HSE06 predicts that a vacancy–boron defect pair (Vac_Al–B_Al) in AlN (charge -1, spin 1, about C1 symmetry, nucleus: Al with 4 N at 1.87 to 1.93 Å, 4.72 Å from the atom with the most spin) has a ²⁷Al nuclear quadrupole coupling constant (NQCC) of 6.29 MHz, an electric field gradient asymmetry parameter of 0.10, a N↑ − N↓ in the atom's Voronoi cell of -0.002 electrons, a s-orbital spin population in the atom's PAW sphere of -0.003 electrons, a net p-electron spin within the atom's projector augmented-wave sphere of -0.005 electrons and a d-projected spin magnetization within the atom's PAW sphere of 0.003 electrons.